SrGe4O9 (P321), temperature: 300 by Boltzmann equation in the hybrid HSE06 => HSE06 mean relative line width of the phonon modes at 300 K from the Peierls-Boltzmann equation 2.25 %, relative weight of the Wigner coherence term in κ_lat at 300 K (BTE with the HSE06 hybrid functional) 30.80 %
orthorhombic LaMoO₃ (Pnma), temperature: 300 by Boltzmann equation in the hybrid HSE06 => HSE06 mean relative line width of the phonon modes at 300 K from the Peierls-Boltzmann equation 2.34 %, relative weight of the Wigner coherence term in κ_lat at 300 K (BTE with the HSE06 hybrid functional) 7.22 %